Computed values

r2SCAN predicts that an O atom (bonded to 1 In and 3 Zn; to 1 In and 2 Zn without the defect; 2.89 Å from the defect) at interstitial H (charge -1; as a hydroxyl; nearest metals Zn at 2.2 Å, Zn at 2.4 Å, In at 2.8 Å, Ga at 2.9 Å and Zn at 3.1 Å) in amorphous-phase InGaZnO₄ (remark: not checked against measurements; a learned potential made the glass; metals trap two of the electrons, and in HSE06 such forms are almost never as stable as charge +1; includes a lasting rearrangement of the glass; without the cell's charged background, about 0.2 eV higher per unit of positive charge; with the core hole its sign may differ) has an initial-state O 1s binding energy relative to the average for oxygen in the defect-free film of -0.81 eV and an initial-state chemical shift of the O 1s XPS binding energy from the same atom's defect-free value of -0.07 eV.

rev-vdW-DF2 gives the band of the antisymmetric C-H stretch of CH3 bonded to O (2 modes per cell) at the reacting site after the step O-H* + Hf(MeCp)2Me(OMe) → O-Hf(MeCp)2(OMe)* + CH4 on (101)-oriented alpha-cristobalite SiO₂ with 4.9 Q3 Si-OH surface sites per nm² (1.6 nm² cell) (remark: not checked against measurements; the product may have lower forms) an infrared intensity per cell for polarization perpendicular to the surface of 6.0 km/mol.